Computed values

| crystal | space group | case | method | remark | result |
|---|---|---|---|---|---|
| InBSb2 | P3m1 | - | PET-OMat-S (machine-learned potential) | - | C44 17.65 GPa |
| HfWC2 | P4/mmm | lattice parameters set to HfTiC2 values | PET-OMAD-S (machine-learned potential) | - | C44 111.9 GPa; ν (Hill average) 0.279; longitudinal sound velocity v_l (polycrystalline) 5.795 km s⁻¹; polycrystalline shear wave velocity 3.207 km s⁻¹; Debye characteristic temperature from elastic data 475.7 K |
| La2RuAlO6 | P4/mmm | - | PET-OMat-S (machine-learned potential) | - | C44 30.35 GPa; ν (Hill average) 0.355; longitudinal sound velocity v_l (polycrystalline) 6.133 km s⁻¹; polycrystalline shear wave velocity 2.907 km s⁻¹; Debye characteristic temperature from elastic data 427.3 K |
| ZnSnO2 | I4mm | - | LDA | - | C44 21.79 GPa |
| CuPt-ordered Ga2AsSb | R3m | - | PBE | - | C44 29.68 GPa; ν (Hill average) 0.237; estimated Vickers hardness (empirical correlation) 4.917 GPa; longitudinal sound velocity v_l (polycrystalline) 4.263 km s⁻¹; polycrystalline shear wave velocity 2.504 km s⁻¹; Debye characteristic temperature from elastic data 275.9 K |
| LiCaAgAl | F-43m | - | PBEsol | - | C44 17.55 GPa; ν (Hill average) 0.368; longitudinal sound velocity v_l (polycrystalline) 4.100 km s⁻¹; polycrystalline shear wave velocity 1.873 km s⁻¹; Debye characteristic temperature from elastic data 234.2 K |
| LiMgAuSn | F-43m | - | PBE | - | C44 42.93 GPa; ν (Hill average) 0.380 |
| In2Ga3N5 | R3m | - | PET-MAD-S 1.6 (machine-learned potential) | - | C44 62.68 GPa; ν (Hill average) 0.295; estimated Vickers hardness (empirical correlation) 11.72 GPa; longitudinal sound velocity v_l (polycrystalline) 6.410 km s⁻¹; polycrystalline shear wave velocity 3.458 km s⁻¹; Debye characteristic temperature from elastic data 488.5 K |
| Pt2NCl | P-4m2 | - | PET-OMat-S (machine-learned potential) | - | C44 11.31 GPa; ν (Hill average) 0.408; longitudinal sound velocity v_l (polycrystalline) 3.628 km s⁻¹; polycrystalline shear wave velocity 1.429 km s⁻¹; Debye characteristic temperature from elastic data 192.3 K |
| AuYTe2 | P3m1 | - | PET-OMat-S (machine-learned potential) | doubtful: it relaxed to a cell whose proportions differ from the given one's by over 8% | C44 2.96 GPa; ν (Hill average) 0.335; longitudinal sound velocity v_l (polycrystalline) 1.996 km s⁻¹; polycrystalline shear wave velocity 0.994 km s⁻¹; Debye characteristic temperature from elastic data 101.3 K |
| HfZn3 | I4/mmm | - | MACE-MPA-0 (machine-learned potential) | - | C44 61.98 GPa; ν (Hill average) 0.293; longitudinal sound velocity v_l (polycrystalline) 4.225 km s⁻¹; polycrystalline shear wave velocity 2.287 km s⁻¹; Debye characteristic temperature from elastic data 298.7 K |
| In2SeS | P-3m1 | - | PET-MAD-S 1.6+D3(BJ) (machine-learned potential) | - | C44 9.79 GPa; ν (Hill average) 0.282 |